Calculated properties

Ca2AgGa (Fm-3m) / HSE12s / density of states within about 0.2 eV of the Fermi level: 0.535 states/eV per atom / mean Fermi velocity: 7.549 10⁵ m/s / shear modulus (Hill average): 21.61 GPa / Young's modulus (Hill average): 54.25 GPa / elastic constant C11: 52.13 GPa / elastic constant C12: 29.34 GPa
tetragonal TaMo4 (I4/m, No. 87), +2.4% biaxial strain parallel to (001) / r2SCAN meta-GGA / lattice constant a: 7.276 Å / lattice constant c: 3.130 Å / density: 11.32 g/cm³ / mean distance to the nearest neighbour: 2.768 Å / shortest distance from Mo to its first shell of neighbours: 2.759 Å / longest distance from Mo to its first shell of neighbours: 2.807 Å
cubic YZrCu2 (Fm-3m, No. 225) / DFT (PBEsol) (remark: without LO-TO splitting) / top optical phonon: 187 cm-1
orthorhombic Ru3NiAl4 (Pmmm, No. 47) / r2SCAN meta-GGA / calculated band gap: 0.00 eV